Calculated properties

Fm-3m VN(100) on F-43m ScPtSb(100)
functional: r²SCAN+rVV10
remark: this method failed a lab check: work of separation
work per unit area to separate the interface into two free surfaces: 1.22 J m⁻²

Pm-3m CoGa(110) on P63/mmc Ru(10-10)
functional: r²SCAN+rVV10
work per unit area to separate the interface into two free surfaces: 4.22 J m⁻²
shortest nearest-neighbour distance across the interface: 2.21 Å
contact potential difference: 0.195 eV